gaseous BF3(OH2), name: aquatrifluoroboron | ωB97X-D3(BJ) | net Hirshfeld charge on the B atom: 0.29 e | minimum Hirshfeld charge on a single F atom: -0.20 e | max. Hirshfeld charge on one F atom: -0.19 e | Hirshfeld charge on the aqua ligand: 0.30 e
SiO₂ on the polar planes of Al₀.₂₅Ga₀.₇₅N, mean line of the regular Si atoms inside the amorphous SiO2 in a stack | HSE06 ΔSCF (remark: one small model of the interface) | Si 2p core-level energy below the Al₀.₂₅Ga₀.₇₅N valence band maximum, with one-point calibration to experiment: 100.56 eV
gas-phase dissociation Mo(NMe2)3 → Mo(NMe2)2 + NMe2 | r²SCAN-D4//ωB97X-D3(BJ) (remark: not checked against measurements) | bond dissociation energy (BDE) at 0 K: 2.96 eV
pristine W(110), reaction [C2H6N]* + AlMe3 → Me* + [C2H6N]AlMe2 (AlMe3 = trimethylaluminium) at a full inhibitor layer of bis(dimethylamino)dimethylsilane (bound by SiMe2(NMe2)2 → SiC4H12N* + C2H6N*; 1.3 per nm²), 1.48 nm² surface unit cell | optB88-vdW//r²SCAN+rVV10 (remark: not checked against measurements) | ΔEr for non-interacting reactants going to non-interacting products: 0.20 eV